DFT results

CH₂CHC* + O* → CHCHC* + OH* on Ir(211)
functional: rev-vdW-DF2
remark: not checked against measurements
reaction energy E_rxn, non-interacting separate adsorbates: -0.33 eV

CHNCH* → HCN* + CH* on Si-terminated tetragonal MoSi₂(112)
functional: rev-vdW-DF2
remark: not checked against measurements; the surface itself rearranges
reaction energy E_rxn, non-interacting separate adsorbates: -0.93 eV

chlorinated monoclinic HfO₂(1̄11) surface at a Cl coverage of 9.2 nm⁻², ligand transfer Cl* + Sn(acac)2 → acac* + SnCl(acac), which hands acac to a top Hf atom (originally bonded to 4 O and 3 Cl), periodic surface cell, 1.31 nm² in area
functional: ωB97M-V//r2SCAN+rVV10
remark: not checked against measurements; a far lower form of the product probably exists; includes the strain of a crowded layer
ΔE_rxn (separated reactants → separated products): -0.20 eV
energy of the adsorbed products relative to the separated reactants, before desorption: -0.98 eV
E_des of the gaseous product: 0.78 eV

the reaction Al(N(CH3)2)2I* → Al(N(CH3)2)I* + N(CH3)2* on Al/Sc-terminated Al3Sc(111)
functional: RPBE//rev-vdW-DF2
remark: this method puts whole depositions too far uphill
reaction energy E_rxn, non-interacting separate adsorbates: -0.06 eV

dissociation of adsorbed CF₃C(O)O into adsorbed CF₂C(O)O and F on Cu(111)
functional: RPBE//rev-vdW-DF2
remark: not checked against measurements
reaction energy E_rxn, non-interacting separate adsorbates: 1.35 eV

hydroxylated α-Al₂O₃(0001) with 15.3 bridging OH/nm², reaction O-AlMe2* + O3 → O-AlMe(CH2-OOOH)* (oxidant's insertion; following O-H* + AlMe3 → O-AlMe2* + CH4; the grafted Al is bonded to one O and one OH of the surface), slab model with a 1.37 nm² lateral cell
functional: r2SCAN+rVV10
remark: not checked against measurements
reaction energy ΔE, separated reactants → product, at the most favorable site found: -2.61 eV

amorphous Si2N2O with 1.7 NH2, 3.4 OH and 3.4 NH per nm², reaction O-H* + GeCl4 → O-GeCl3* + HCl, 1.18 nm² cell
functional: HSE06-D3(BJ)//r2SCAN+rVV10
remark: not checked against measurements; its edge-sharing tetrahedra may be unusually reactive; one patch of a glass that a learned potential made; the adsorbed by-product has given its proton to another atom; the slab has a lower form
reaction energy before product desorption, relative to the separated reactants: -0.69 eV
by-product desorption energy: 0.46 eV

reaction SiF* → F* + Si* on Ni/Si-terminated NiSi(010) (axes b < a < c)
functional: r2SCAN+rVV10//rev-vdW-DF2
remark: not checked against measurements
reaction energy E_rxn, non-interacting separate adsorbates: -0.09 eV

reaction SiClN(CH3)2* → SiN(CH3)2* + Cl* on Si-terminated ZrSi2(021) (axes c < a < b)
functional: rev-vdW-DF2
remark: not checked against measurements
reaction energy E_rxn, non-interacting separate adsorbates: -0.82 eV

dissociation of adsorbed BH₃ into adsorbed BH₂ and H on Ni(111)
functional: optB88-vdW//rev-vdW-DF2
remark: not checked against measurements
reaction energy E_rxn, non-interacting separate adsorbates: -0.06 eV

C₂H₆(a) → 2 CH₃(a) over Mo(321)
functional: optB88-vdW//rev-vdW-DF2
remark: not checked against measurements
reaction energy E_rxn, non-interacting separate adsorbates: -1.01 eV

the reaction CCCCC* → CCC* + C2* on Al-terminated Al3Ta(110)
functional: r2SCAN+rVV10//rev-vdW-DF2
remark: not checked against measurements
reaction energy E_rxn, non-interacting separate adsorbates: -1.08 eV

surface dissociation step AlCl₃F* + * → AlCl₂F* + Cl* on Al/Ir-terminated IrAl(110)
functional: RPBE//rev-vdW-DF2
remark: this method puts whole depositions too far uphill
reaction energy E_rxn, non-interacting separate adsorbates: -0.40 eV

dissociation of adsorbed CH₂OH into adsorbed HCHO and H on Co(0001)
functional: r2SCAN+rVV10//rev-vdW-DF2
remark: not checked against measurements
reaction energy E_rxn, non-interacting separate adsorbates: -0.54 eV

dissociation of adsorbed C₂H₅ into adsorbed CH₃CH and H on W(110)
functional: optB88-vdW//rev-vdW-DF2
remark: not checked against measurements
reaction energy E_rxn, non-interacting separate adsorbates: -0.45 eV

the reaction CH2CHCHCH2O* → CH2CHCHCHO* + H* on Rh(211)
functional: rev-vdW-DF2
remark: not checked against measurements
reaction energy E_rxn, non-interacting separate adsorbates: -0.78 eV

amorphous SiO2 with 4.1 OH per nm², carrying the product of O-H* + Ru(EtCp)(dmpd) → O-Ru(EtCp)* + Hdmpd, reaction Ru(EtCp)* + H2 → RuH(EtCp)* + H* (with that H on an atom that held the fragment), 1.45 nm² of surface per supercell
functional: r2SCAN+rVV10
remark: not checked against measurements; one patch of a glass that a learned potential made; the precursor's own reaction is doubtful; the product is barely a minimum; the reference surface isn't in its lowest form; the reference surface relaxed to a lower form; the slab has a lower form
reaction energy before product desorption, relative to the separated reactants: 0.41 eV

the reaction CH3C(CH2)N* → CH2C(CH2)N* + H* on Si-terminated NiSi2(111)
functional: optB88-vdW//rev-vdW-DF2
remark: not checked against measurements
reaction energy E_rxn, non-interacting separate adsorbates: -0.03 eV

the reaction CH3CO* + O* → CH2CO* + OH* on Ru(10-15)
functional: r2SCAN+rVV10//rev-vdW-DF2
remark: not checked against measurements
reaction energy E_rxn, non-interacting separate adsorbates: 0.03 eV

cleavage of fluorine from surface-bound Al(CH₃)₂F, with Al(CH₃)₂ and F both staying adsorbed, on RuAl(100) terminated by aluminum
functional: rev-vdW-DF2
remark: this method puts whole depositions too far uphill
reaction energy E_rxn, non-interacting separate adsorbates: 0.81 eV

amorphous Si₃N₄ functionalized with fluorine at 4.3 atoms/nm² and NH at 4.3 groups/nm², reaction HfCl4 → HfCl3* + Cl* (opening one of the surface's Si-N bonds), 1.16 nm² of surface per supercell
functional: ωB97M-V//r2SCAN+rVV10
remark: not checked against measurements; its edge-sharing tetrahedra may be unusually reactive; one patch of a glass that a learned potential made; the slab has a lower form
reaction energy before product desorption, relative to the separated reactants: -0.53 eV

SiICH₂CHCH₂(ads) → CH₂CHCH₂(ads) + SiI(ads) on CoSi₂(111) with Si termination
functional: optB88-vdW//rev-vdW-DF2
remark: not checked against measurements
reaction energy E_rxn, non-interacting separate adsorbates: 0.22 eV

dissociation of MoO(NH₂)Cl* into MoOCl* and NH₂* on Mo/N-terminated β-Mo₂N(001)
functional: optB88-vdW//rev-vdW-DF2
remark: this method puts whole depositions too far uphill
reaction energy E_rxn, non-interacting separate adsorbates: 0.01 eV

hydroxylated m-ZrO₂(1̄11) with 4.5 × 10¹⁴ bridging OH/cm², reaction C6H11O* + H2O → C6H12O + OH* at a full inhibitor layer of 3-hexyne (bound by hexyne + H* → C6H11*; 3.0 per nm²), 1.33 nm² of surface per supercell
functional: optB88-vdW//r2SCAN+rVV10
remark: r2SCAN+rVV10 missed its lab check on layers' densities and losses
reaction energy before product desorption, relative to the separated reactants: -0.28 eV
ΔE_rxn (separated reactants → separated products): 0.84 eV
E(separated products) − E(separated reactants), with the surface annealed: 0.67 eV
by-product desorption energy: 1.11 eV

the reaction CH3NCH2* → CH2NCH2* + H* on Hf/N-terminated HfN(100)
functional: RPBE//rev-vdW-DF2
remark: not checked against measurements; the program warned about an electronic state
reaction energy E_rxn, non-interacting separate adsorbates: 0.44 eV

NO* ⟶ N* + O* dissociation on the Si-terminated (111) facet of TiSi₂ (C54 phase)
functional: rev-vdW-DF2
remark: not checked against measurements
reaction energy E_rxn, non-interacting separate adsorbates: -3.05 eV

Si₀.₅Ge₀.₅(100)-(2×1) with the dangling bond of each dimer atom saturated by one H, reaction Ge-H* + Si2H6 → Ge-SiH2(SiH3)* + H2, 1.22 nm² of surface per supercell
functional: ωB97M-V//r2SCAN+rVV10
remark: not checked against measurements; one random arrangement of the alloy
reaction energy before product desorption, relative to the separated reactants: -0.48 eV
ΔE_rxn (separated reactants → separated products): -0.45 eV
by-product desorption energy: 0.03 eV

GaN(101̄0) (clean surface), etch step COF2(g) → COF (on 1 Ga and 1 N) + F (on 1 Ga) (COF2 breaking its C-F bond), simulation box with 0.99 nm² in-plane area
functional: r2SCAN+rVV10
remark: not checked against measurements
product energy minus the sum of the isolated reactant energies: -3.77 eV

TiN(111), with a full layer of O in the places of the next N, and H on one O in three, reaction O-H* + SiMe2(NMe2)2 → O-SiMe2(NMe2)* + HNMe2 (SiMe2(NMe2)2 = bis(dimethylamino)dimethylsilane), 0.93 nm² cell
functional: r2SCAN+rVV10
remark: not checked against measurements
ΔE_rxn (separated reactants → separated products): -1.04 eV

dissociation of adsorbed Al(N(CH₃)₂)2 into adsorbed Al(N(CH₃)₂) and N(CH₃)₂ on Al/Rh-terminated RhAl(110)
functional: RPBE//rev-vdW-DF2
remark: this method puts whole depositions too far uphill
reaction energy E_rxn, non-interacting separate adsorbates: 0.20 eV

hydrogenated a-SiCN containing 39 atom % H (Si₃₆N₂₂C₂₈H₅₄ supercell), reaction Si-N + H2 → Si-H + H-N of one molecule with one Si-N bond, N bound to 3 Si is displaced from Si with 3 N and 1 C ligands, at a single representative 1.78 Å bond forming Si–N–Si angles of 120° and 125°
functional: rev-vdW-DF2 on r2SCAN+rVV10 geometries
remark: the same calculation in r2SCAN+rVV10 missed its lab check on reaction energies; the glass is a bond-switching model
energy change on reaction, starting from the free gas and the gas-free glass (negative when favoured): 1.14 eV

reaction HCl* → Cl* + H* on Al-terminated θ-CuAl2(001) precovered with 9.6 Cl per nm², slab area 1.46 × 10⁻¹⁴ cm² per cell
functional: rev-vdW-DF2
remark: not checked against measurements; the surface itself rearranges; an adsorbed state may be short-lived; the layer has a lower arrangement that the search missed; may include a further rebuilding of the surface
reaction energy E_rxn, non-interacting separate adsorbates: -0.98 eV